Calculated properties

When orthorhombic MoSb₂ (#36) is calculated with DFT-r2SCAN, the electron occupation of the 4d subshell per molybdenum atom is 5.7, the centroid of the occupied Mo 4d PDOS (E_F = 0) is -2.18 eV, the electron occupation of the 5s subshell per antimony atom is 1.6, the centroid of the occupied Sb 5s PDOS (E_F = 0) is -9.80 eV, the electron occupation of the 5p subshell per antimony atom is 3.2 and the centroid of the occupied Sb 5p PDOS (E_F = 0) is -3.61 eV.

When Pt9CuGa2 (P4/mmm) is calculated with DFT-r2SCAN, the electron occupation of the 4p subshell per gallium atom is 2.1 and the centroid of the occupied Ga 4p PDOS (E_F = 0) is -5.03 eV.

When monoclinic Ca₂Ir₂Ga (#15) is calculated with DFT-r2SCAN, the electron occupation of the 5d subshell per iridium atom is 8.4, the centroid of the occupied Ir 5d PDOS (E_F = 0) is -2.18 eV, the electron occupation of the 4s subshell per gallium atom is 1.4, the centroid of the occupied Ga 4s PDOS (E_F = 0) is -6.51 eV, the electron occupation of the 4p subshell per gallium atom is 2.4 and the centroid of the occupied Ga 4p PDOS (E_F = 0) is -2.89 eV.

When orthorhombic Y₆Cu₂In (#71) is calculated with DFT-r2SCAN, the electron occupation of the 5p subshell per indium atom is 2.7 and the centroid of the occupied In 5p PDOS (E_F = 0) is -1.70 eV.

When BaZrSiO5 (C2/c) is calculated with DFT-r2SCAN, the electron occupation of the 2p subshell per oxygen atom is 5.1 and the occupied O 2p band center relative to the valence band maximum is -1.97 eV.

We ran DFT-r2SCAN on trigonal Ba₃ScSb₂O₉ (#164) and found that its electron occupation of the 5p subshell per barium atom is 5.9, its centroid of the occupied Ba 5p PDOS (E_F = 0) is -13.44 eV, its electron occupation of the 3d subshell per scandium atom is 1.2, its centroid of the occupied Sc 3d PDOS (E_F = 0) is -5.38 eV, its electron occupation of the 5s subshell per antimony atom is 0.9 and its centroid of the occupied Sb 5s PDOS (E_F = 0) is -9.25 eV.

We ran DFT-r2SCAN on rhombohedral Pd₃AuSb₆Te₂ (#148) and found that its electron occupation of the 4d subshell per palladium atom is 9.2, its centroid of the occupied Pd 4d PDOS (E_F = 0) is -3.82 eV, its electron occupation of the 5d subshell per gold atom is 9.5, its centroid of the occupied Au 5d PDOS (E_F = 0) is -5.45 eV, its electron occupation of the 5s subshell per antimony atom is 1.8 and its centroid of the occupied Sb 5s PDOS (E_F = 0) is -9.34 eV.

When tetragonal MgRh₃Ga₂ (#123) is calculated with DFT-r2SCAN, the electron occupation of the 4d subshell per rhodium atom is 8.5, the centroid of the occupied Rh 4d PDOS (E_F = 0) is -2.55 eV, the electron occupation of the 4s subshell per gallium atom is 1.0, the centroid of the occupied Ga 4s PDOS (E_F = 0) is -7.64 eV, the electron occupation of the 4p subshell per gallium atom is 2.1 and the centroid of the occupied Ga 4p PDOS (E_F = 0) is -4.23 eV.

When hexagonal YAgO₂ (#194) is calculated with DFT-r2SCAN, the electron occupation of the 4d subshell per silver atom is 9.7, the occupied Ag 4d band center relative to the valence band maximum is -2.49 eV, the electron occupation of the 4d subshell per yttrium atom is 1.2, the occupied Y 4d band center relative to the valence band maximum is -2.80 eV, the electron occupation of the 2p subshell per oxygen atom is 5.0 and the occupied O 2p band center relative to the valence band maximum is -2.40 eV.

We ran DFT-r2SCAN on monoclinic Co₂SbTe₃ (#6) and found that its electron occupation of the 3d subshell per cobalt atom is 8.0, its centroid of the occupied Co 3d PDOS (E_F = 0) is -1.99 eV, its electron occupation of the 5s subshell per antimony atom is 1.8, its centroid of the occupied Sb 5s PDOS (E_F = 0) is -9.44 eV, its electron occupation of the 5p subshell per antimony atom is 3.3 and its centroid of the occupied Sb 5p PDOS (E_F = 0) is -3.42 eV.

When Ba2Mn3(SeO3)6 (P21/c) is calculated with r²SCAN+U, the electron occupation of the 5p subshell per barium atom is 5.9, the occupied Ba 5p band center relative to the valence band maximum is -11.14 eV, the electron occupation of the 3d subshell per manganese atom is 5.0, the occupied Mn 3d band center relative to the valence band maximum is -3.32 eV, the electron occupation of the 4p subshell per selenium atom is 2.1 and the occupied Se 4p band center relative to the valence band maximum is -5.63 eV.

When Co5Al (Cmmm) is calculated with DFT-r2SCAN, the electron occupation of the 3d subshell per cobalt atom is 7.8, the centroid of the occupied Co 3d PDOS (E_F = 0) is -2.75 eV, the electron occupation of the 3p subshell per aluminum atom is 2.6 and the centroid of the occupied Al 3p PDOS (E_F = 0) is -4.32 eV.